DFT results

the (001) ordered FeGe<sub>0.5</sub>Si<sub>0.5</sub> surface (#4) (film thickness 4.5 Å) was studied in PBEsol, where its E<sub>vac</sub> − E<sub>F</sub> equals 4.57 eV. The (10-10) surface of TaSiC2 (P63mc) (11.1 Å film) was studied in PBE, where its specific surface energy equals 1.52 J m⁻². Within PBEsol, AlCoRhTi (#99) is found to have an average DOS within approximately ±0.2 eV of the Fermi level of 0.631 states/eV per atom, a mean Fermi velocity ⟨v<sub>F</sub>⟩ of 2.517 10⁵ m/s, a G<sub>VRH</sub> of 74.71 GPa, an aggregate Young's modulus Y (VRH) of 199.5 GPa, an elastic stiffness coefficient c<sub>11</sub> of 258.1 GPa and an elastic stiffness coefficient c<sub>12</sub> of 186.1 GPa. the (11-20) BiSnCuAu surface (#156) (film thickness 6.7 Å) was studied in PBE, where its E<sub>vac</sub> − E<sub>F</sub> equals 4.39 eV.